Simulation summary

amorphous InGaZnO₄, O atom (bonded to 1 In, 1 Ga and 1 Zn; 3.39 Å from the defect) at interstitial H (charge -1; as a hydroxyl; nearest metals Ga at 2.2 Å, Ga at 2.5 Å, Ga at 2.7 Å, Zn at 2.8 Å and In at 3.0 Å) / r2SCAN meta-GGA (remark: such values missed their lab check; a learned potential made the glass; metals trap two of the electrons, and in HSE06 such forms are almost never as stable as charge +1; includes a lasting rearrangement of the glass; the sign means little, as η is near 1) / ¹⁷O QCC (C_Q): 2.68 MHz / asymmetry parameter η of the electric field gradient tensor: 0.98